Calculated properties

DFT-r2SCAN run on MnCo2 (P-3m1), (01-11) surface finished: vacuum work function = 4.6 eV
r2SCAN+rVV10 run on (101)-oriented NbTe₃ surface (No. 11) finished: vacuum work function = 4.5 eV
DFT-r2SCAN run on Na2Ti2Sb2O (I4/mmm), (001) surface finished: vacuum work function = 2.6 eV
DFT-r2SCAN run on (201)-oriented C₃Hf₂Nb₂ surface (No. 12) finished: vacuum work function = 3.5 eV